Computed values

According to r2SCAN meta-GGA, Ge_2Si≡Ge• near SiO2 on relaxed Si0.25Ge0.75(001) (0.5 Å into the Si0.25Ge0.75 from interface 2, total charge 0, reaction: Ge• + HCl → Ge-Cl + H) (remark: one path at one site in one model; the released atom ends up bonded, not free; not checked against measurements) has a FS energy referenced to the separated reactants, neutral dangling bond and gas-phase HCl of -0.25 eV.
According to r2SCAN meta-GGA, interstitial H in amorphous In-Ga-Sn-Zn oxide (In:Ga:Sn:Zn = 2:1:1:2) (N = 145 atoms, sample 3, E_F − E_CBM = 0, with respect to ½H2) (remark: a learned potential made the glass; not checked against measurements; includes a lasting rearrangement of the glass) has a formation energy at the energetically preferred site for a hydroxyl beside a pair of trapped electrons, net charge -1 of 0.00 eV.
At the B2GP-PLYP-D3(BJ)//ωB97X-D3(BJ) level, the gas-phase dissociative electron attachment e⁻ + Pt(CO)3(SMe2) → Pt(CO)3⁻ + Me2S (remark: not checked against measurements) shows a thermodynamic threshold energy at 0 K of -0.69 eV.
According to DD-PBE0 on r2SCAN geometries, an interstitial metal atom, Cr, in a-SiN:H with hydrogen concentration of 20 at.% (charge state +2, E_F at midgap, averaged over the lowest-energy site of each cell) (remark: not checked against measurements; the glass is a bond-switching model; the guest binds to a flaw of the glass in some cells) has a solution energy referenced to the isolated Cr atom of -1.70 eV.
According to HSE06 hybrid DFT, a Ga vacancy near the interface of pseudomorphic Al0.25Ga0.75N on GaN(0001) (6.1 Å into the Al0.25Ga0.75N from interface 2, the N face, (000-1), of GaN against Al0.25Ga0.75N, at a site bonded to 4 N, Fermi level at the VBM of GaN, against α-Ga) (remark: one site in one model; a broken-symmetry spin state; a hybrid's energy for a metal is a doubtful reference; not checked against measurements) has a formation energy, charge state +1 of 7.24 eV.
According to transition-state theory on HSE06-D3(BJ)//r2SCAN+rVV10, the reaction Ge2H6(g) → Ge2H5* + H* (dissociative adsorption) at the two atoms of one dimer (bare Ge and bare Ge) on otherwise chlorine-covered germanium (001)-(2×1) surface (2.56 nm² simulation cell) (remark: r2SCAN+rVV10 missed its lab check on barriers) has a log10(rate/s⁻¹) per free site from the gas at 1 Torr, 400 °C of 4.4, a log10(rate/s⁻¹) per free site from the gas at 1 Torr, 500 °C of 4.0, a log₁₀ of the first-order rate constant for reaction from the adsorbed state, in s⁻¹, at 300 °C of 7.6, a log₁₀ of the first-order rate constant for reaction from the adsorbed state, in s⁻¹, at 400 °C of 8.3 and a log₁₀ of the first-order rate constant for reaction from the adsorbed state, in s⁻¹, at 500 °C of 8.9.
At the DD-PBE0 on HSE06 geometries level, a S–Sb defect pair (S_Si–Sb_Si) in silicon-I (charge 0, spin 1/2, about C3v symmetry, nucleus: Si with 4 Si at 2.34 to 2.36 Å, 5.83 Å from the atom with the most spin, mean of 3 alike) (remark: the cell is far too small for this state; the isotropic part lacks core polarization) shows an isotropic hyperfine interaction with the ²⁹Si nucleus of -19.8 MHz and an anisotropic ²⁹Si hyperfine constant b (A∥ = a + 2b) of -0.39 MHz.
At the TASK on r2SCAN geometries level, cubic ZnS (F-43m) with a 1.56% Cl fraction on the S sublattice (4.0×10²⁰ cm⁻³) (periodic dopants in charge state q = 0, undoped lattice parameters from r2SCAN, w/o SOC) (remark: the same calculation in HSE06 missed its lab check) shows a BM shift (undoped host, RBA, same electron density n) of 0.703 eV, a rigid-band electron optical effective mass of the undoped host at equal carrier density of 0.399 m_0 and a ħω_p (unscreened, undoped host in the RBA, equal electron density) of 1.17 eV.
At the r2SCAN+rVV10 level, the band of the Si-O stretch of OH bonded to Si and Y (one mode per cell) at the reacting site before the step Y-O-H* + HfCl4 → Y-O-HfCl3* + HCl (earlier: YCp3 binds at O-H and loses Cp as CpH, then H2O replaces the grafted group's Cp with OH, releasing CpH (twice)) on OH-terminated α-cristobalite SiO2(101) with 4.9 single Si-OH groups per nm² (slab model with a cell area of 1.6 nm²) (remark: one OH had gained or lost an atom beforehand, which the equation doesn't show; noisy force constants) shows a bond-projected interatomic force constant in Cartesian coordinates of 22.9 eV/Å².
According to TASK, interstitial O near the interface of amorphous Al2O3 on amorphous In3GaZn2O8 (1.3 Å into the amorphous Al2O3 from interface 1, bonded to 2 O at charge +2, bonded to 3 Al at charge -2) (remark: one site in one model; the glass itself may hold the carrier; includes a wider rearrangement of the stack; not converged with the cell's size; the same calculation in HSE06 missed its lab check) has a Fermi level above the amorphous In3GaZn2O8 VBM at which charge states +1 and 0 have equal formation energy of 0.19 eV.
At the rev-vdW-DF2 level, Ti(N(CH3)2)4 adsorbed on Si-terminated C54-TiSi2(111) precovered with 7.7 CH3 per nm² (periodic surface cell of 1.82 square nanometres) (remark: this method missed its lab check on clean surfaces; the surface itself rearranges) shows an adsorption energy, with more negative values meaning stronger binding of -0.56 eV.
At the PBEsol on r2SCAN geometries level, interstitial Bi in amorphous Ti42Si8N50 (starting positions at the largest voids, after relaxation, mean over sites) (remark: not checked against measurements; a learned potential made the glass) shows a formation energy in the Bi-rich limit (bulk Bi reference) of 0.52 eV.
At the HSE06 hybrid DFT level, H_i near HfO2/In-terminated InAs(001) (6.2 Å into the InAs from interface 1, the upper cation-terminated (001) face of InAs against HfO2, bonded to 1 As at charge +1, bonded to 1 In at charge -1) (remark: one site in one model; shallow levels aren't counted) shows an equilibrium defect charge state across the full band gap of InAs of 1 e.
At the LAK on r2SCAN geometries level, silicon-doped GaP (F-43m) with a dopant concentration of 3.9×10²⁰ atoms/cm³ (1.56% of the gallium replaced) (periodic dopants in charge state q = 0, undoped lattice parameters from r2SCAN, w/o SOC) (remark: not checked against measurements) shows an energy of the L valley above the CBM (undoped) of 0.229 eV, a change in L-valley energy upon doping, measured from the conduction band edge of 0.011 eV and an E_c(Γ) − E_CBM in the undoped host of 0.660 eV.
At the LAK on r2SCAN geometries level, an O atom (bonded to 2 In, 1 Ga and 1 Zn; 3.29 Å from the defect) at an O vacancy (charge 0; the missing O was bonded to 2 In, 1 Ga and 1 Zn; nearest metals Ga at 2.2 Å, Zn at 2.2 Å, In at 2.3 Å, In at 2.6 Å and In at 3.0 Å) in a-InGaZnO (In:Ga:Zn = 2:1:1) (remark: such values missed their lab check; a learned potential made the glass; includes a lasting rearrangement of the glass) shows a NQCC C_Q for ¹⁷O of -2.09 MHz.
According to PBEsol ΔSCF on r2SCAN+rVV10 geometries, a surface Ga atom (bonded to 3 As, and to O of the adsorbate; 0.4 Å below the adsorbate-free surface's top heavy atom) beside reacted H2O2 (split into OH (on As) and OH (on Ga)) on bare In0.5Ga0.5As (110) substrate (surface concentration Γ = 0.69 nm⁻²) (remark: its lab check passed, but had no case like this; the alloy is an ordered stand-in; other products may be lower) has a Ga 2p3/2 relative binding energy (substrate line set to zero) of -0.42 eV.
At the rev-vdW-DF2 level, HI* decomposition into H* + I* on nickel/silicon-terminated NiSi(111) with 6.0 I per nm² already adsorbed (periodic surface cell of 1.16 square nanometres) (remark: this method missed its lab check on clean surfaces' barriers; the surface itself rearranges; the layer rearranges into a higher form than its reference, and a lower one may exist) shows a reverse activation energy relative to the separately adsorbed products of 1.10 eV.
At the r2SCAN+rVV10 with HSE06 band edges + a polaron self-interaction correction level, Gd on Zn's site in ZnTe in F-43m (in the growth that favours it most, with chemical potentials relative to the elements of -2.63 eV for Gd and -0.03 eV for Zn) (remark: the guest's 4f shell is frozen; not checked against measurements) shows a formation energy at the VBM for charge state 0 of 2.52 eV.
According to PBE0-D3(BJ)//ωB97X-D3(BJ), the product complex of the vapor-phase ligand redistribution ZrHCl3 + SiH4 → ZrH2Cl2 + SiH3Cl (singlet state) (remark: not checked against measurements) has a H_rel (298 K, separated reactants as zero) of 87.5 kJ mol⁻¹.
According to optB88-vdW//rev-vdW-DF2, the reaction RuOF4* → RuOF3* + F* on Ru(0001) precovered with 7.9 NH per nm² (1.02 nm² cell) (remark: the same calculation in rev-vdW-DF2 missed its lab check on clean surfaces' barriers; the layer rearranges into a higher form than its reference, and a lower one may exist; the barrier may be too high, as the path starts above the reactants' lowest state) has an activation energy (E_a) relative to the adsorbed reactant state of 0.72 eV.
According to r2SCAN+rVV10, a freestanding ZrO2 membrane with (100) faces and 6 cation layers, derived from the centrosymmetric Pbcn polymorph (indices in the a, b, c = 5.0, 5.6, 5.2 Å setting, adsorbate-free) (remark: not checked against measurements; the Pbcn crystal isn't quite a minimum; it may have no barrier to the lower form; only metastable) has a ⟨q_Bader⟩ of cations in cation layer 1 (surface layer = 1, average of both faces) of 2.58 e, a ⟨q_Bader⟩ of cations in cation layer 2 (surface layer = 1, average of both faces) of 2.66 e and a ⟨q_Bader⟩ of cations in cation layer 3 (surface layer = 1, average of both faces) of 2.68 e.
According to HSE06 hybrid DFT, a B–H defect pair (B_Ga–H_i) in zinc-blende gallium(III) arsenide (charge state 0, total spin 1/2, approximate point group C3v) has a sum of As atomic spin populations of 0.68 electrons, a sum of B atomic spin populations of 0.11 electrons, a sum of Ga atomic spin populations of 0.09 electrons and a sum of H atomic spin populations of 0.12 electrons.
According to rev-vdW-DF2, an ordered monolayer of C6H6O (R-OH → RO* + ½ H2, R = phenyl) on bare Ta(110) (3.72 molecules per nm², 2 per cell) (remark: not checked against measurements) has a Φ_bare of 5.02 eV.
At the HISS level, Ti on Si's site with added H near the interface of Si4O5N2 on Si(001) (3.1 Å into the Si from interface 1) (remark: one site in one model; not checked against measurements) shows an E_t − E_v (0/-1), Si of 1.32 eV.
According to r2SCAN+rVV10, monoclinic P21/c HfO2 co-doped with Y (3.12%) and P (3.12%) on the cation sublattice (0 GPa, Hf30YPO64 quasirandom supercell, single configuration) has a CN_eff(O) of 3.2 and an average bond length of O of 2.087 Å.
At the DD-r2SCAN level, P on the Ga site in zinc-blende gallium(III) phosphide (total magnetic moment 0 μB for q = +2 and 1 μB for q = +1) shows a charge-state transition level (2+/+) referenced to the VBM of 1.05 eV and a charge-state transition level (2+/+) under the CBM of 1.31 eV.
At the RPBE//rev-vdW-DF2 level, the reaction C2H5* + O* → C2H4* + OH* on Ir(100) (remark: a lower path, on which other bonds change too, may exist) shows an activation energy relative to the separately adsorbed reactants of 0.94 eV.
At the r2SCAN meta-GGA level, In-site Sn at the 90° P-core Shockley partial in InP (indium(III) phosphide) in F-43m (Burgers vector 1/6⟨112⟩, line along ⟨110⟩, glide plane (111), core structure: glide set, with the double-period reconstruction, one defect per 16.7 Å of line) shows a d_min(Sn–X) in bulk, X = any neighboring atom, charge state +1 of 2.54 Å and a net charge on the tin atom from Löwdin population analysis, for the bulk defect with total charge +1 of 0.59 e.
At the optB86b-vdW on r2SCAN geometries level, Fe on Ti's site in Ti2N in P42/mnm (remark: not checked against measurements) shows a heat of solution of iron (references: bulk Fe and bulk Ti) of 2.14 eV.
At the optB88-vdW//rev-vdW-DF2 level, SiCl2N(CH3)2(ads) on the mixed Sc–Si termination of ScSi(010) (unit cell edges c < a < b) (remark: the same calculation in rev-vdW-DF2 missed its lab check; some starts fell apart, so it may be short-lived) shows a formation energy against CH4(g), NH3(g), SiH4(g), HCl(g) and H2(g) of -2.75 eV.
According to r2SCAN meta-GGA, off-center Cl on Al's site in Al6Re in Cmcm (the 8g Al site) (remark: not checked against measurements; a lower pair with a displaced host atom isn't counted) has an E_f − E_f,min for Cl sites, Al-rich limit bounded by zero native defect formation energy of 1.48 eV, an E_f − E_f,min for Cl sites, Re-rich limit bounded by zero native defect formation energy of 0.37 eV and a ΔE_f relative to the most stable Cl site (midpoint chemical potentials) of 0.59 eV.
At the harmonic transition-state theory on r2SCAN+rVV10//rev-vdW-DF2 level, the reaction AlCl2F* → AlCl2* + F* on Al-terminated NiAl(100) (remark: the same calculation in rev-vdW-DF2 missed its lab check on barriers) shows a base-10 logarithm of the forward reaction rate constant in s⁻¹ at 200 °C of 6.8, a base-10 logarithm of the forward reaction rate constant in s⁻¹ at 300 °C of 7.9, a base-10 logarithm of the forward reaction rate constant in s⁻¹ at 400 °C of 8.7, a lg(k_rev/s⁻¹) at 300 °C, site-normalised, unit coverages of 8.9 and a log10 of the reactive sticking coefficient at 300 °C of 0.0.